the aqueous cleavage of the Si-O bond of Si(OH)-O at a corner of the prism Si6O9, on the edge between its two triangles, whose other corners bear H (a cluster model of SiO2) by acid hydrolysis with H3O⁺ (3 further explicit waters, etchant at 1 mol/L, associative path) was studied in ωB97M-V/SMD//B3LYP-D4 (remark: this method missed its lab check; probably too high, as the hydronium must stay beside the bond), where its free energy of the pre-reaction complex with respect to the isolated reactants at 25 °C equals 35.2 kJ mol⁻¹, its first transition-state free energy referenced to the reactants at infinite separation (silicon–oxygen bond formation, 25 °C) equals 77.7 kJ mol⁻¹, its free energy of intermediate 1 (adduct) at 25 °C with respect to the separated reactants equals 75.7 kJ mol⁻¹, its free energy of the hydrogen-transfer transition state TS2 with respect to the isolated reactants at 25 °C equals 99.0 kJ mol⁻¹, its free energy of intermediate 2 (an adduct) with respect to the isolated reactants at 25 °C equals 98.6 kJ mol⁻¹ and its relative Gibbs energy of the post-reaction complex (25 °C, separated reactants as zero) equals 44.6 kJ mol⁻¹.

Within ωB97M-V/SMD//B3LYP-D4, Si–H bond rupture in aqueous medium with F⁻ as the etching species (SiGe represented by the cluster SiH(GeH3)2–H) (3 further explicit waters, etchant at 1 mol/L, associative path) (remark: this method missed its lab check) is found to have a free energy of the pre-reaction complex with respect to the isolated reactants at 25 °C of 34.4 kJ mol⁻¹, a first transition-state free energy referenced to the reactants at infinite separation (silicon–fluorine bond formation, 25 °C) of 53.5 kJ mol⁻¹, a ΔG of the adduct intermediate with respect to the separate reactants at 25 °C of 46.5 kJ mol⁻¹, a Gibbs free energy of TS2 (Si–H bond cleavage with H transfer) relative to the separated reactants at 25 °C of 122.3 kJ mol⁻¹ and a relative Gibbs energy of the post-reaction complex (25 °C, separated reactants as zero) of -18.2 kJ mol⁻¹.

Si(CH3)3–OSiH3 + H2F3⁻(aq) (Si–O cleavage, low-k SiCOH cluster model) (3 further explicit waters, etchant at 1 mol/L, direct path with no adduct) was studied in ωB97M-V/SMD//B3LYP-D4 (remark: this method missed its lab check), where its free energy of the pre-reaction complex with respect to the isolated reactants at 25 °C equals 29.6 kJ mol⁻¹, its Gibbs energy at 25 °C of the activated complex (formation of Si–F, rupture of Si–O, 2 hydrogen transfers) taking the separated reactants as zero equals 76.0 kJ mol⁻¹ and its relative Gibbs energy of the post-reaction complex (25 °C, separated reactants as zero) equals 20.4 kJ mol⁻¹.

the aqueous-phase reaction of HF with SiH2(OH)-SiF3 (Si cluster model) that breaks the Si-Si bond (3 further explicit waters, etchant at 1 mol/L, associative path) was studied in PBE0-D3(BJ)/SMD//B3LYP-D4 (remark: this method missed its lab check), where its free energy of the pre-reaction complex with respect to the isolated reactants at 25 °C equals 16.1 kJ mol⁻¹, its ΔG(separated reactants → TS1) for Si-F formation with 2 H transfers at 25 °C equals 33.8 kJ mol⁻¹, its free energy of intermediate 1 (adduct) at 25 °C with respect to the separated reactants equals 18.4 kJ mol⁻¹, its Gibbs free energy of TS2 (Si–Si bond cleavage) relative to the separated reactants at 25 °C equals 42.8 kJ mol⁻¹, its ΔG of the second intermediate vs. separated reactants (bond broken, new group bound to the center, 25 °C) equals 36.0 kJ mol⁻¹ and its ΔG(25 °C) for separated reactants → TS3 (H transfer accompanying Si–O formation) equals 20.6 kJ mol⁻¹.

Within PBE0-D3(BJ)/SMD//B3LYP-D4, the aqueous cleavage of the Si-O bond of Si(CH3)2(CH2OC(O)(C(CH3)(=CH2)))-OCH3 by acid hydrolysis with H3O⁺ (3 further explicit waters, etchant at 1 mol/L, associative path) (remark: this method missed its lab check) is found to have a free energy of the pre-reaction complex with respect to the isolated reactants at 25 °C of 13.9 kJ mol⁻¹, a relative Gibbs energy of TS1 (Si-O bond forming and H transfer, 25 °C, separated reactants taken as zero) of 60.7 kJ mol⁻¹, a ΔG of the adduct intermediate with respect to the separate reactants at 25 °C of 59.4 kJ mol⁻¹, a Gibbs energy of the Si–O cleavage/H-transfer transition state TS2 at 25 °C relative to the reactants at infinite separation of 58.7 kJ mol⁻¹ and a relative Gibbs energy of the post-reaction complex (25 °C, separated reactants as zero) of 11.9 kJ mol⁻¹.

Within PBE0-D3(BJ)/SMD//B3LYP-D4, acidic Si–O hydrolysis (cluster: Si(CH3)2F-OSiH3, model for: low-k SiCOH, etchant: aq. H3O⁺) (3 further explicit waters, etchant at 1 mol/L, associative path) (remark: this method missed its lab check; probably too high, as the hydronium must stay beside the bond) is found to have a free energy of the pre-reaction complex with respect to the isolated reactants at 25 °C of 30.8 kJ mol⁻¹, a ΔG(separated reactants → TS1) for Si-O formation with 2 H transfers at 25 °C of 99.4 kJ mol⁻¹ and a relative Gibbs energy of the post-reaction complex (25 °C, separated reactants as zero) of 48.2 kJ mol⁻¹.

Within PBE0-D3(BJ)/SMD//B3LYP-D4, the aqueous cleavage of the Si-Si bond of Si(SiH3)2(OH)-SiH3 (a cluster model of silicon) by water (4 further explicit waters, in pure water, associative path) (remark: this method missed its lab check) is found to have a free energy of the pre-reaction complex with respect to the isolated reactants at 25 °C of 14.6 kJ mol⁻¹, a ΔG(separated reactants → TS1) for Si-O formation with 2 H transfers at 25 °C of 88.4 kJ mol⁻¹, a free energy of intermediate 1 (adduct) at 25 °C with respect to the separated reactants of 86.9 kJ mol⁻¹, a free energy of intermediate 2 (an adduct) with respect to the isolated reactants at 25 °C of 98.2 kJ mol⁻¹, a Gibbs energy of the third transition state relative to the separated reactants (Si-Si breaks and H transfer, 25 °C) of 101.7 kJ/mol and a relative Gibbs energy of IM3 at 25 °C (bond broken, new group bound to the center, separated reactants = 0) of 91.7 kJ mol⁻¹.

the aqueous cleavage of the Si-Si bond of Si(SiH3)(OH)F-SiH3 (a cluster model of silicon) by HF (3 further explicit waters, etchant at 1 mol/L, associative path) was studied in PBE0-D3(BJ)/SMD//B3LYP-D4 (remark: this method missed its lab check), where its free energy of the pre-reaction complex with respect to the isolated reactants at 25 °C equals 14.1 kJ mol⁻¹, its ΔG(separated reactants → TS1) for Si-F formation with 2 H transfers at 25 °C equals 33.6 kJ mol⁻¹, its free energy of intermediate 1 (adduct) at 25 °C with respect to the separated reactants equals 26.4 kJ mol⁻¹, its Gibbs free energy of TS2 (Si–Si bond cleavage) relative to the separated reactants at 25 °C equals 76.3 kJ mol⁻¹, its ΔG of the second intermediate vs. separated reactants (bond broken, new group bound to the center, 25 °C) equals 60.8 kJ mol⁻¹ and its relative Gibbs energy of the post-reaction complex (25 °C, separated reactants as zero) equals -88.5 kJ mol⁻¹.

the aqueous cleavage of the Si-N bond of Si(NHSiH3)2(OH)-NHSiH3 (a cluster model of silicon nitride) by HF with H3PO4 (3 further explicit waters, etchant at 1 mol/L, its parts already together, associative path) was studied in r2SCAN-D4/SMD//B3LYP-D4 (remark: this method missed its lab check), where its free energy of the pre-reaction complex with respect to the isolated reactants at 25 °C equals 20.5 kJ mol⁻¹, its first transition-state free energy referenced to the reactants at infinite separation (silicon–oxygen bond formation, 25 °C) equals 47.1 kJ mol⁻¹, its free energy of intermediate 1 (adduct) at 25 °C with respect to the separated reactants equals 14.5 kJ mol⁻¹, its free energy of the hydrogen-transfer transition state TS2 with respect to the isolated reactants at 25 °C equals 17.5 kJ mol⁻¹, its free energy of intermediate 2 (an adduct) with respect to the isolated reactants at 25 °C equals 11.9 kJ mol⁻¹ and its ΔG(separated reactants → TS3, 25 °C) for Si–F formation coupled with 2 H transfers equals 28.3 kJ mol⁻¹.

Within LC-ωPBE-D3(BJ)/SMD//B3LYP-D4, the aqueous cleavage of the Si-O bond of Si(OH)2-O in the ring Si(OH)2O(Si(OH)2O) (a cluster model of strained SiO2) by acid hydrolysis with H3O⁺ (3 further explicit waters, etchant at 1 mol/L, associative path) (remark: this method missed its lab check; probably too high, as the hydronium must stay beside the bond) is found to have a free energy of the pre-reaction complex with respect to the isolated reactants at 25 °C of 35.7 kJ mol⁻¹, a first transition-state free energy referenced to the reactants at infinite separation (silicon–oxygen bond formation, 25 °C) of 42.5 kJ mol⁻¹, a ΔG of the adduct intermediate with respect to the separate reactants at 25 °C of 38.8 kJ mol⁻¹ and a relative Gibbs energy of the post-reaction complex (25 °C, separated reactants as zero) of -50.7 kJ mol⁻¹.

H3PO4-mediated Si–N bond cleavage in the Si(OH)3-NHSiH3 cluster model of SiN_x in water (3 further explicit waters, etchant at 1 mol/L, associative path) was studied in PBE0-D3(BJ)/SMD//B3LYP-D4 (remark: this method missed its lab check), where its free energy of the pre-reaction complex with respect to the isolated reactants at 25 °C equals 17.3 kJ mol⁻¹, its first transition-state free energy referenced to the reactants at infinite separation (silicon–oxygen bond formation, 25 °C) equals 39.0 kJ mol⁻¹, its ΔG of the adduct intermediate with respect to the separate reactants at 25 °C equals 2.2 kJ mol⁻¹, its ΔG of TS2 vs. separated reactants (Si–N cleavage, 25 °C) equals 18.0 kJ mol⁻¹ and its relative Gibbs energy of the post-reaction complex (25 °C, separated reactants as zero) equals -43.1 kJ mol⁻¹.

Within r2SCAN-D4/SMD//B3LYP-D4, the Ge–O bond-breaking reaction with two HF in aqueous etching of GeO2, modeled by the Ge(OH)3-OGe(OH)3 cluster (3 further explicit waters, etchant at 1 mol/L, its parts already together, associative path) (remark: this method missed its lab check) is found to have a free energy of the pre-reaction complex with respect to the isolated reactants at 25 °C of 7.7 kJ mol⁻¹, a ΔG(separated reactants → TS1) for Ge-F formation with 2 H transfers at 25 °C of 20.5 kJ mol⁻¹, a free energy of intermediate 1 (adduct) at 25 °C with respect to the separated reactants of 4.4 kJ mol⁻¹, a free energy of intermediate 2 (an adduct) with respect to the isolated reactants at 25 °C of 1.1 kJ mol⁻¹, a ΔG(TS3, Ge–O cleavage) vs. separated reactants at 25 °C of 16.5 kJ mol⁻¹ and a relative Gibbs energy of the post-reaction complex (25 °C, separated reactants as zero) of -12.8 kJ mol⁻¹.

hydrolytic cleavage of the indium–phosphorus bond of the InP model compound In(OH)2(H2O)-PH2 by H2O in an aqueous medium (3 further explicit waters, in pure water, hydrolysis) was studied in DLPNO-CCSD(T)/CBS//B3LYP-D4 plus ωB97M-V/SMD solvation (remark: this method missed its lab check; includes the metal's uptake of water; the metal may hold too few waters), where its free energy of the pre-reaction complex with respect to the isolated reactants at 25 °C equals 5.9 kJ mol⁻¹, its ΔG‡ of the first step (H transfer) measured from the separated reactants at 25 °C equals 93.3 kJ mol⁻¹, its ΔG(intermediate) vs. separated reactants (bond intact, no new ligand on the metal except H2O, 25 °C) equals 33.2 kJ mol⁻¹ and its relative Gibbs energy of the post-reaction complex (25 °C, separated reactants as zero) equals 33.2 kJ mol⁻¹.

the HF-assisted reaction of H2O with Si(OSiH3)(OH)2-F (a fluorinated SiO2 model cluster) that breaks the Si-F bond in aqueous solution (3 further explicit waters, etchant at 1 mol/L, associative path) was studied in PBE0-D3(BJ)/SMD//B3LYP-D4 (remark: this method missed its lab check), where its free energy of the pre-reaction complex with respect to the isolated reactants at 25 °C equals 11.2 kJ mol⁻¹, its relative Gibbs energy of TS1 (Si-O bond forming and H transfer, 25 °C, separated reactants taken as zero) equals 64.9 kJ mol⁻¹, its ΔG of the adduct intermediate with respect to the separate reactants at 25 °C equals 52.1 kJ mol⁻¹, its Gibbs energy of the Si–F cleavage/H-transfer transition state TS2 at 25 °C relative to the reactants at infinite separation equals 75.8 kJ mol⁻¹ and its relative Gibbs energy of the post-reaction complex (25 °C, separated reactants as zero) equals 33.4 kJ mol⁻¹.

Within LC-ωPBE-D3(BJ)/SMD//B3LYP-D4, Si–O bond cleavage in Si(OH)3-OSiH3 (a cluster model of SiO2) by H3PO4 together with H3O⁺ in aqueous solution (3 further explicit waters, etchant at 1 mol/L, its parts already together, associative path) (remark: this method missed its lab check) is found to have a free energy of the pre-reaction complex with respect to the isolated reactants at 25 °C of 11.2 kJ mol⁻¹, a ΔG(separated reactants → TS1) for Si-O formation with 2 H transfers at 25 °C of 59.3 kJ mol⁻¹, a free energy of intermediate 1 (adduct) at 25 °C with respect to the separated reactants of 43.4 kJ mol⁻¹, a free energy of the hydrogen-transfer transition state TS2 with respect to the isolated reactants at 25 °C of 63.8 kJ mol⁻¹, a free energy of intermediate 2 (an adduct) with respect to the isolated reactants at 25 °C of 56.1 kJ mol⁻¹ and a Gibbs free energy of TS3 (Si-O bond cleavage and H transfer) relative to the separated reactants at 25 °C of 61.5 kJ mol⁻¹.

the hydrolysis of the Si-Si bond in Si(SiH3)2F-SiH3 (a cluster model of silicon) in aqueous solution (3 further explicit waters, in pure water, associative path) was studied in DLPNO-CCSD(T)/CBS//B3LYP-D4 plus ωB97M-V/SMD solvation (remark: this method missed its lab check), where its free energy of the pre-reaction complex with respect to the isolated reactants at 25 °C equals 22.2 kJ mol⁻¹, its ΔG of the adduct intermediate with respect to the separate reactants at 25 °C equals 94.7 kJ mol⁻¹, its G_rel of TS2 (Si–Si scission + 2 H transfers, 25 °C, zero at isolated reactants) equals 116.9 kJ mol⁻¹ and its relative Gibbs energy of the post-reaction complex (25 °C, separated reactants as zero) equals -66.4 kJ mol⁻¹.

Within PBE0-D3(BJ)/SMD//B3LYP-D4, the aqueous cleavage of the Ge-O bond of GeH2(GeH3)-OH (a cluster model of germanium) by HF with H3O⁺ (3 further explicit waters, etchant at 1 mol/L, its parts already together, associative path) (remark: this method missed its lab check) is found to have a free energy of the pre-reaction complex with respect to the isolated reactants at 25 °C of 12.8 kJ mol⁻¹, a ΔG of the adduct intermediate with respect to the separate reactants at 25 °C of 11.0 kJ mol⁻¹ and a relative Gibbs energy of the post-reaction complex (25 °C, separated reactants as zero) of -0.6 kJ mol⁻¹.

Within r2SCAN-D4/SMD//B3LYP-D4, the aqueous oxidation of the Si-Si bond of Si(OH)3-SiH2BH3⁻ (a cluster model of boron-doped silicon) by peracetic acid (3 further explicit waters, etchant at 1 mol/L, one-step oxidation) (remark: this method missed its lab check) is found to have a free energy of the pre-reaction complex with respect to the isolated reactants at 25 °C of 9.3 kJ mol⁻¹, a Gibbs energy of the transition state relative to the separated reactants (2 Si-O bonds form, Si-Si breaks, O-O breaks and 2 H transfers, 25 °C) of 43.0 kJ/mol and a relative Gibbs energy of the post-reaction complex (25 °C, separated reactants as zero) of -531.5 kJ mol⁻¹.

Si–N bond cleavage by aqueous H2PO4⁻ in the silicon nitride cluster model Si(NH2)3-NHSiH3 (3 further explicit waters, etchant at 1 mol/L, associative path) was studied in ωB97M-V/SMD//B3LYP-D4 (remark: this method missed its lab check), where its free energy of the pre-reaction complex with respect to the isolated reactants at 25 °C equals 9.8 kJ mol⁻¹, its first transition-state free energy referenced to the reactants at infinite separation (silicon–oxygen bond formation, 25 °C) equals 29.6 kJ mol⁻¹, its free energy of intermediate 1 (adduct) at 25 °C with respect to the separated reactants equals -18.9 kJ mol⁻¹, its free energy of the hydrogen-transfer transition state TS2 with respect to the isolated reactants at 25 °C equals -5.8 kJ mol⁻¹, its free energy of intermediate 2 (an adduct) with respect to the isolated reactants at 25 °C equals -12.2 kJ mol⁻¹ and its ΔG(TS3, Si–N cleavage) vs. separated reactants at 25 °C equals 5.4 kJ mol⁻¹.

the aqueous cleavage of the Si-N bond of Si(NHSiH3)3-NH2 (a cluster model of silicon nitride) by water (helped by acetic acid) (3 further explicit waters, etchant at 1 mol/L, associative path) was studied in PBE0-D3(BJ)/SMD//B3LYP-D4 (remark: this method missed its lab check), where its free energy of the pre-reaction complex with respect to the isolated reactants at 25 °C equals -12.0 kJ mol⁻¹, its first transition-state free energy referenced to the reactants at infinite separation (silicon–oxygen bond formation, 25 °C) equals 39.5 kJ mol⁻¹, its free energy of intermediate 1 (adduct) at 25 °C with respect to the separated reactants equals 16.9 kJ mol⁻¹, its free energy of intermediate 2 (an adduct) with respect to the isolated reactants at 25 °C equals 12.3 kJ mol⁻¹ and its relative Gibbs energy of the post-reaction complex (25 °C, separated reactants as zero) equals -59.6 kJ mol⁻¹.

Si–Ge bond cleavage in SiH(GeH3)(SiH3)-GeH3 (a cluster model of SiGe) by F⁻ in aqueous solution (3 further explicit waters, etchant at 1 mol/L, associative path) was studied in LC-ωPBE-D3(BJ)/SMD//B3LYP-D4 (remark: this method missed its lab check), where its free energy of the pre-reaction complex with respect to the isolated reactants at 25 °C equals 35.0 kJ mol⁻¹, its first transition-state free energy referenced to the reactants at infinite separation (silicon–fluorine bond formation, 25 °C) equals 69.8 kJ mol⁻¹, its free energy of intermediate 1 (adduct) at 25 °C with respect to the separated reactants equals 65.5 kJ mol⁻¹, its ΔG of the second intermediate vs. separated reactants (bond broken, new group bound to the center, 25 °C) equals 100.8 kJ mol⁻¹, its ΔG(25 °C) for separated reactants → TS3 (H transfer accompanying Si–O formation) equals 114.9 kJ mol⁻¹ and its relative Gibbs energy of the post-reaction complex (25 °C, separated reactants as zero) equals 13.2 kJ mol⁻¹.

the aqueous cleavage of the Si-O bond of Si(C2H5)(OH)2-OSiH3 (a cluster model of a low-k film or a silane's monolayer) by water (helped by H3PO4) (3 further explicit waters, etchant at 1 mol/L, associative path) was studied in ωB97M-V/SMD//B3LYP-D4 (remark: this method missed its lab check), where its free energy of the pre-reaction complex with respect to the isolated reactants at 25 °C equals 19.9 kJ mol⁻¹, its first transition-state free energy referenced to the reactants at infinite separation (silicon–oxygen bond formation, 25 °C) equals 74.6 kJ mol⁻¹, its ΔG of the adduct intermediate with respect to the separate reactants at 25 °C equals 72.5 kJ mol⁻¹, its Gibbs free energy ΔG at 25 °C of the second transition state, involving cleavage of the Si–O bond and 2 hydrogen transfers, referenced to infinitely separated reactants equals 100.3 kJ mol⁻¹ and its relative Gibbs energy of the post-reaction complex (25 °C, separated reactants as zero) equals 48.1 kJ mol⁻¹.

Within r2SCAN-D4/SMD//B3LYP-D4, the aqueous cleavage of the Si-N bond of Si(NH2)3-NH2 (a cluster model of silicon nitride) by water (helped by H3PO4) (3 further explicit waters, etchant at 1 mol/L, associative path) (remark: this method missed its lab check) is found to have a free energy of the pre-reaction complex with respect to the isolated reactants at 25 °C of -30.2 kJ mol⁻¹, a first transition-state free energy referenced to the reactants at infinite separation (silicon–oxygen bond formation, 25 °C) of 5.9 kJ mol⁻¹, a free energy of intermediate 1 (adduct) at 25 °C with respect to the separated reactants of -35.6 kJ mol⁻¹, a free energy of the hydrogen-transfer transition state TS2 with respect to the isolated reactants at 25 °C of -21.3 kJ mol⁻¹, a free energy of intermediate 2 (an adduct) with respect to the isolated reactants at 25 °C of -24.0 kJ mol⁻¹ and a G(INT3, adduct) − G(separated reactants) at 25 °C of -84.0 kJ mol⁻¹.

Within r2SCAN-D4/SMD//B3LYP-D4, the acid hydrolysis of the Si-O bond in Si(OH)F2-OH by aqueous H3O⁺ (3 further explicit waters, etchant at 1 mol/L, associative path) (remark: this method missed its lab check; probably too high, as the hydronium must stay beside the bond) is found to have a free energy of the pre-reaction complex with respect to the isolated reactants at 25 °C of 22.9 kJ mol⁻¹, a first transition-state free energy referenced to the reactants at infinite separation (silicon–oxygen bond formation, 25 °C) of 56.1 kJ mol⁻¹, a free energy of intermediate 1 (adduct) at 25 °C with respect to the separated reactants of 45.5 kJ mol⁻¹, a free energy of intermediate 2 (an adduct) with respect to the isolated reactants at 25 °C of 48.5 kJ mol⁻¹, a G(INT3, adduct) − G(separated reactants) at 25 °C of 46.6 kJ mol⁻¹ and a ΔG(isolated reactants → Si–O cleavage TS4) at 25 °C of 56.6 kJ mol⁻¹.